First-principles data

rhombohedral BaCa2(AsO4)2 [R-3]; r2SCAN+rVV10; density ρ 4.75 g/cm^3; energy relative to competing phases 9 meV per atom; atomisation energy per atom 5.29 eV/atom
tetragonal MgTi4N5 [I4/m]; r2SCAN meta-GGA; formation energy E_f of the most favorable swap defect between two different elements 0.13 eV